Simulation summary

formula; symmetry; system; method; remark; result; expt.
HfZrPtS6; P3m1; +0.75% biaxial strain in the (0001) plane; HSE06+D3(BJ); -; lowest optical phonon at the zone centre (negative if imaginary) 29.26 cm⁻¹; -
monoclinic InSbS₃; C2/m, #12; +1% biaxial strain parallel to (100), zero out-of-plane strain; HSE06+D3(BJ); -; lowest optical phonon at the zone centre (negative if imaginary) -38.47 cm⁻¹; -
Ti2Sn; P63/mmc; -; DFT (r2SCAN); -; lowest optical phonon at the zone centre (negative if imaginary) 78.97 cm⁻¹; -
Ni4GeSi; P4/mmm; -; DFT (PBEsol); -; lowest optical phonon at the zone centre (negative if imaginary) 147.1 cm⁻¹; -
cubic K₃SH; Pm-3m, #221; -; PET-OMat-S (machine-learned potential); -; lowest optical phonon at the zone centre (negative if imaginary) 26.34 cm⁻¹; -
cubic magnesium dioxide; Pa-3, #205; biaxially strained by -2% in the (001) plane; DFT (PBEsol); -; "lowest optical phonon at the zone centre (negative if imaginary) 211.7 cm⁻¹; mean lattice thermal conductivity at 300 K 36.58 W/(m K); mean lattice thermal conductivity at 300 K with a single isotope of each element 38.48 W/(m K)"; -
NiSi2; Fm-3m; +2.25% biaxial strain in the (110) plane, other dimensions held; HISS; -; lowest optical phonon at the zone centre (negative if imaginary) 286.4 cm⁻¹; -
hexagonal Sc₂Se; P6₃mc, #186; lattice fixed to that of Sc₂S; MACE-MPA-0 (machine-learned potential); -; lowest optical phonon at the zone centre (negative if imaginary) 71.64 cm⁻¹; -
trigonal tristrontium dinitride; P-3m1, #164; -; DFT (r2SCAN); -; lowest optical phonon at the zone centre (negative if imaginary) 62.03 cm⁻¹; -
A15 Fe; Pm-3n; +2.4% biaxial strain in the (001) plane, other dimensions held; DFT (PBEsol); -; lowest optical phonon at the zone centre (negative if imaginary) 140.9 cm⁻¹; -
hexagonal NiGa₂Al₆; P-62m, #189; -; PET-OMat-S (machine-learned potential); -; lowest optical phonon at the zone centre (negative if imaginary) 86.86 cm⁻¹; -
tetragonal barium dioxide; I4/mmm, #139; -; DFT (PBEsol); -; "lowest optical phonon at the zone centre (negative if imaginary) 162.8 cm⁻¹; mean electronic relative permittivity 3.670; long-wavelength refractive index (mean over directions) 1.916; birefringence (extraordinary less ordinary index) 0.078"; refractive index = 1.775 (at 589 nm, middle principal value)
trigonal RbNaCdF₆; P312, #149; -; hybrid DFT (HSE06); doubtful: a missing or small moment may come from starting with too little spin, or none; lowest optical phonon at the zone centre (negative if imaginary) -364.2 cm⁻¹; -
tetragonal FePdPt₂; P4/mmm, #123; +1.5% [110] uniaxial strain; DFT (r2SCAN); -; lowest optical phonon at the zone centre (negative if imaginary) 105.2 cm⁻¹; -
ZrMo2VSi4; Pmm2; -; PET-MAD-S 1.6 (machine-learned potential); -; lowest optical phonon at the zone centre (negative if imaginary) 78.98 cm⁻¹; -
Rb2Ca2PAs; P4mm; -; DFT (PBEsol); -; "lowest optical phonon at the zone centre (negative if imaginary) 47.14 cm⁻¹; mean electronic relative permittivity 5.812; mean lattice thermal conductivity at 300 K 1.318 W/(m K); lattice thermal conductivity across the c axis at 300 K 1.596 W/(m K); lattice thermal conductivity along the c axis at 300 K 0.762 W/(m K); mean lattice thermal conductivity at 300 K with a single isotope of each element 1.329 W/(m K)"; -
Ca2In3GaTe8; Pm; +2.4% biaxial strain in the (010) plane; PET-OMat-S (machine-learned potential); -; lowest optical phonon at the zone centre (negative if imaginary) 18.61 cm⁻¹; -
tetragonal Au₅InF₈; I-4, #82; lattice fixed to that of Ag₅InF₈; SevenNet-0 (machine-learned potential); -; lowest optical phonon at the zone centre (negative if imaginary) -81.66 cm⁻¹; -
tetragonal Ta₄NiAl; I422, #97; -; EAM (force field); -; lowest optical phonon at the zone centre (negative if imaginary) 47.38 cm⁻¹; -
trigonal MgYNi₂Bi₂; P-3m1, #164; -; hybrid DFT (HSE06); -; lowest optical phonon at the zone centre (negative if imaginary) 60.15 cm⁻¹; -
Zn2HgSe2Te; Cm; +1.5% shear strain between [100] and [010]; DFT (PBEsol); -; lowest optical phonon at the zone centre (negative if imaginary) 21.23 cm⁻¹; -
orthorhombic Ba₂Cu₃P; Pmm2, #25; -; PET-OMat-S (machine-learned potential); -; lowest optical phonon at the zone centre (negative if imaginary) 64.36 cm⁻¹; -
tetragonal Y₄Au₃Cd; P4/mmm, #123; lattice fixed to that of Y₄Au₃Zn; DFT (r2SCAN); -; lowest optical phonon at the zone centre (negative if imaginary) 41.80 cm⁻¹; -
rock-salt yttrium mononitride; Fm-3m, #225; biaxially strained by +1.5% in the (001) plane; WC; -; lowest optical phonon at the zone centre (negative if imaginary) 129.8 cm⁻¹; -
tetragonal V₂MnFeRu₄; I4/mmm, #139; -; DFT (PBEsol); -; lowest optical phonon at the zone centre (negative if imaginary) 53.90 cm⁻¹; -
orthorhombic CN; Pnnm, #58; -0.5% [010] uniaxial strain; DFT (r2SCAN); -; lowest optical phonon at the zone centre (negative if imaginary) 295.1 cm⁻¹; -
monoclinic ordered V₂In₀.₅Ga₀.₅; C2/m, #12; -; DFT (r2SCAN); -; lowest optical phonon at the zone centre (negative if imaginary) 123.2 cm⁻¹; -
rhombohedral HgGa₄P₄S; R3m, #160; -; PET-OMAD-S (machine-learned potential); -; "lowest optical phonon at the zone centre (negative if imaginary) 28.29 cm⁻¹; mean lattice thermal conductivity at 300 K 8.549 W/(m K); lattice thermal conductivity across the c axis at 300 K 11.48 W/(m K); lattice thermal conductivity along the c axis at 300 K 2.693 W/(m K); mean lattice thermal conductivity at 300 K with a single isotope of each element 8.928 W/(m K)"; -
spinel magnesium orthogermanate; -; +1.5% [001] uniaxial strain; DFT (r2SCAN); -; lowest optical phonon at the zone centre (negative if imaginary) 207.3 cm⁻¹; -
BaCdOSe; P63mc; +1.5% biaxial strain in the (0001) plane; DFT (r2SCAN); -; "lowest optical phonon at the zone centre (negative if imaginary) 41.85 cm⁻¹; mean electronic relative permittivity 4.971; long-wavelength refractive index (mean over directions) 2.229; birefringence (extraordinary less ordinary index) -0.232"; -
Ca2AgIn; P4/mmm; -; rev-vdW-DF2; -; lowest optical phonon at the zone centre (negative if imaginary) 74.94 cm⁻¹; -
B19 TiAu; Pmma; -; DFT (r2SCAN); -; lowest optical phonon at the zone centre (negative if imaginary) 72.91 cm⁻¹; -